Simulation summary

When Fd-3m Mg2GeO4(111) on P-3m1 Ba5Ta4O15(0001) is calculated with r2SCAN+rVV10, the work of interfacial separation is 2.45 J/m², the shortest film–substrate distance is 1.92 angstrom and the interface dipole is 0.315 eV. We ran HSE06 + spin-orbit coupling on the InGaP (In fraction 0.5625)–InP heterointerface, pseudomorphic on In0.5625Ga0.4375P(110) and found that its CBM of InP relative to In0.5625Ga0.4375P is -0.199 eV, its VBM of In0.5625Ga0.4375P relative to InP is -0.227 eV, its calculated band gap Eg of In0.5625Ga0.4375P is 1.82 eV and its calculated band gap Eg of InP is 1.39 eV. When a Sb2Te3 (0001) (R-3m)/SrZn2As2 (0001) (P-3m1) stack, fit 2 is calculated with r2SCAN+rVV10 with HSE06 band edges, the VBM of Sb2Te3 relative to SrZn2As2 is -0.385 eV and the CBM of Sb2Te3 relative to SrZn2As2 is -1.26 eV. We ran r2SCAN+rVV10 on WSi2 (001) (I4/mmm) grown on WO3 (001) (P4/nmm) and found that its shortest film–substrate distance is 1.65 angstrom and its interface dipole is -1.64 eV. We ran r2SCAN+rVV10 on Ni2Si (100) (Pnma) grown on NdTe (100) (Fm-3m) and found that its work of interfacial separation is 2.28 J/m², its shortest film–substrate distance is 2.46 angstrom and its work function of Ni2Si minus that of NdTe is 1.54 eV. We ran r2SCAN+rVV10 with HSE06 band edges on TaB (001) (Cmcm)/GeTe (100) (Fm-3m) (remark: this method failed a lab check: a barrier's change between two metals on one substrate) and found that its Ec − EF at the interface is 0.396 eV and its EF − Ev at the interface is -0.115 eV. We ran r2SCAN+rVV10 with HSE06 band edges on ErMg (100) (Pm-3m)/Cu2ZnGeS4 (001) (I-42m) (remark: this method failed a lab check: a barrier's change between two metals on one substrate; 4f levels left out) and found that its Ec − EF at the interface is 1.13 eV and its EF − Ev at the interface is 0.535 eV. When I4/mmm SrO2(001) on R-3m Sb2Te2Se(0001) is calculated with r2SCAN+rVV10 with HSE06 band edges, the VBM of SrO2 relative to Sb2Te2Se is -1.29 eV and the CBM of SrO2 relative to Sb2Te2Se is 3.21 eV. When Ti3InN (100) (Pm-3m) grown on C (100) (Fd-3m) is calculated with r2SCAN+rVV10, the shortest film–substrate distance is 2.01 angstrom. When NbAu2 (10-10) (P6/mmm) grown on Pr2O2S (01-11) (P-3m1) is calculated with r2SCAN+rVV10 (remark: this method failed a lab check: work of separation), the work of interfacial separation is 1.80 J/m². We ran r2SCAN+rVV10 on Rb2HgO2 (001) (I4/mmm) grown on Li3P (10-11) (P6_3/mmc), fit 3 and found that its work of interfacial separation is 0.718 J/m², its shortest film–substrate distance is 1.78 angstrom and its interface dipole is -2.24 eV. When Na (110) (Im-3m) grown on Mg2GeO4 (110) (Fd-3m) is calculated with r2SCAN+rVV10 (remark: this method failed a lab check: work of separation), the work of interfacial separation is 1.95 J/m². We ran r2SCAN+rVV10 with HSE06 band edges on a K3OI (110) (Pm-3m)/InP (110) (F-43m) stack and found that its VBM of K3OI relative to InP is 1.27 eV and its CBM of K3OI relative to InP is 2.24 eV. We ran r2SCAN+rVV10 on Pnma LaAsTe(101) on Ibam SiS2(010) and found that its work of interfacial separation is 0.250 J/m², its shortest film–substrate distance is 3.16 angstrom and its interface dipole is 0.323 eV. We ran r2SCAN+rVV10 on Ag2SO4 (011) (Fddd) grown on Ge3N4 (10-10) (P31c) and found that its work of interfacial separation is 1.70 J/m², its shortest film–substrate distance is 1.84 angstrom and its interface dipole is -0.0782 eV. We ran r2SCAN+rVV10 with HSE06 band edges on monolayer AlOCl stacked on monolayer PdS2 and found that its CBM of AlOCl relative to PdS2 is 2.58 eV.